First-principles data

Within ωB97M-V//ωB97X-D3(BJ), gaseous GeMe2 (name: dimethylgermanium) (remark: not checked against measurements) is found to have an anion vertical detachment energy of 0.51 eV.